Calculated properties

r2SCAN with HSE06 band edges gives a Nb5Si3/Si(111) stack, with interfacial S (remark: this method failed its lab check) an electron injection barrier of 0.28 eV and a hole injection barrier of 0.84 eV.
r2SCAN with HSE06 band edges predicts that TaN on ZnTe(001) (remark: this method failed a lab check: a barrier's change between two contacts on one III–V crystal; this method failed a lab check: a barrier's change between two nitrides or other such compounds on Si or Ge) has an electron injection barrier of 1.37 eV and a hole injection barrier of 0.59 eV.